First-principles data

vdW-DF-cx run on monoclinic SiSe in C2/m finished: ΔH_f = -0.24 eV atom⁻¹